DFT results

DFT (r2SCAN) gives a (11-20)-oriented surface of AsSe3Ti3 (space group P63/m, #176) (9.8 Å slab) a work function of 4.4 eV.
DFT-PBEsol gives a (110)-oriented surface of CoRh (space group P4mm, #99) (5.5 Å slab) a work function of 5.0 eV.
DFT-PBEsol gives the (110) surface of MoGaO4 (space group I41md) (6.9 Å film) (remark: doubtful) a work function of 5.1 eV.
hybrid DFT (HSE06) predicts that a (100)-oriented surface of Pd3Pt4 (space group Immm, #71) (4.1 Å slab) has a work function of 4.8 eV.